Calculated properties

## FeRuGa (Pm)
PET-OMat-S (machine-learned potential) results
ΔE_mix vs. Cmcm Fe2Ga and Cmcm Ru2Ga: 27.73 meV atom⁻¹